Within HSE06 on r2SCAN geometries, As_Ga at the perfect screw dislocation in GaP [F-43m, no. 216] (Burgers vector 1/2⟨110⟩, line along ⟨110⟩, core structure: glide set, reconstructed with a double period, one defect per 15.4 Å of line) (remark: the same calculation in r2SCAN missed its lab check in Si) is found to have a binding energy to the dislocation (positive = attractive) at a Fermi level 0.4 eV above the VBM of 1.51 eV and a binding energy to the dislocation (positive = attractive) at a Fermi level 1.74 eV above the VBM of 2.30 eV.

Within r2SCAN, Fe_Ga at the Ga core of the Lomer edge dislocation in GaAs [F-43m, no. 216] (Burgers vector 1/2⟨110⟩, line along ⟨110⟩, glide plane (001), core structure: 5/7 ring, one defect per 16.0 Å of line) (remark: this method missed its lab check in Si; may be much too strong, as the cell's other dislocations add to the shear; includes the potential of a charged line, which depends on the cell; the crystal between the cell's cores is strongly sheared) is found to have a binding energy to the dislocation (positive = attractive) at a Fermi level 0.24 eV above the VBM of 0.24 eV and a binding energy to the dislocation (positive = attractive) at a Fermi level 0.37 eV above the VBM of 0.19 eV.

Within HSE06 on r2SCAN geometries, scandium on the silicon sublattice at the C-core 90° Shockley partial dislocation in SiC [F-43m, no. 216] (Burgers vector 1/6⟨112⟩, line along ⟨110⟩, glide plane (111), core structure: glide set, with the double-period reconstruction, one defect per 12.3 Å of line) (remark: the same calculation in r2SCAN missed its lab check in Si) is found to have a dislocation binding energy with the Fermi level at the middle of the band gap, positive if attractive, defect charge -1 in the bulk and 0 at the dislocation core of 1.57 eV, a binding energy to the dislocation in charge state 0 (positive = attractive) of 2.12 eV and a binding energy to the dislocation in charge state -1 (positive = attractive) of 1.46 eV.

Within HSE06 on r2SCAN geometries, Nb on Si's site at the 90° Shockley partial in Si [Fd-3m] (Burgers vector 1/6⟨112⟩, line along ⟨110⟩, glide plane (111), core structure: glide set, with the single-period reconstruction, one defect per 15.4 Å of line) (remark: the same calculation in r2SCAN missed its lab check) is found to have a binding energy to the dislocation in charge state 0 (positive = attractive) of 1.98 eV, a binding energy to the dislocation in charge state +1 (positive = attractive) of 1.81 eV and a binding energy to the dislocation in charge state -1 (positive = attractive) of 1.94 eV.

Within r2SCAN, substitutional C on the N site at a mixed-type threading dislocation with b = a + c in AlN [P63mc, no. 186] (b = (1/3)⟨11-23⟩, u = [0001], gliding on (1-100), lowest-energy core of those found, linear defect density 1/(10.0 Å)) (remark: this method missed its lab check in Si; may not be converged with the cell's size) is found to have a binding energy to the dislocation in charge state -1 (positive = attractive) of 1.08 eV, a binding energy to the dislocation in charge state +1 (positive = attractive) of 3.28 eV and a binding energy to the dislocation in charge state 0 (positive = attractive) of 1.93 eV.

Pd on Ta's site at the 1/2⟨111⟩ screw dislocation in Ta [Im-3m] (Burgers vector 1/2⟨111⟩, line along ⟨111⟩, one defect per 8.5 Å of line) was studied in r2SCAN on PBEsol geometries (remark: this method missed its lab check; only the best place tried, as it's hardly bound or is repelled), where its dislocation binding energy E_b (E_b > 0 means attraction) equals -0.06 eV.

Ti dopant on the Ge lattice site at the Shockley partial with 90° between its line and Burgers vector in Ge [Fd-3m, no. 227] (Burgers vector 1/6⟨112⟩, line along ⟨110⟩, glide plane (111), core structure: glide set, with the single-period reconstruction, one defect per 16.1 Å of line) was studied in HSE06 on r2SCAN geometries (remark: the same calculation in r2SCAN missed its lab check in Si; the clean core has a lower form, which was corrected for; an electronic state is unsure), where its dislocation binding energy with the Fermi level at the middle of the band gap, positive if attractive, defect charge -1 in the bulk and 0 at the dislocation core equals 1.23 eV, its binding energy to the dislocation in charge state 0 (positive = attractive) equals 1.24 eV and its binding energy to the dislocation in charge state -1 (positive = attractive) equals 1.23 eV.

Beryllium on the gallium site at the undissociated basal-plane screw dislocation in GaN [P63mc, no. 186] (Burgers vector 1/3⟨11-20⟩, line along ⟨11-20⟩, core structure: shuffle set, in the middle of a six-membered ring, one defect per 12.7 Å of line) was studied in r2SCAN (remark: this method missed its lab check in Si), where its binding energy to the dislocation (positive = attractive) at a Fermi level 0.16 eV above the VBM equals 1.16 eV and its binding energy to the dislocation (positive = attractive) at a Fermi level 2.15 eV above the VBM equals 0.71 eV.

V_In at the In core of the Lomer edge dislocation in InP [F-43m, no. 216] (Burgers vector 1/2⟨110⟩, line along ⟨110⟩, glide plane (001), core structure: 5/7 ring, one defect per 16.7 Å of line) was studied in dielectric-dependent r2SCAN hybrid on r2SCAN geometries (remark: the same calculation in r2SCAN missed its lab check in Si; may be much too strong, as the cell's other dislocations add to the shear; includes the potential of a charged line, which depends on the cell; the crystal between the cell's cores is strongly sheared; a neighbour fills the vacancy at the core or in the bulk), where its binding energy to the dislocation in charge state +1 (positive = attractive) equals 2.38 eV.